[PBE] FeCrSi2 (space group P21), -1.5% uniaxial strain along [100]: magnetic moment per atom = 0.30 μB per atom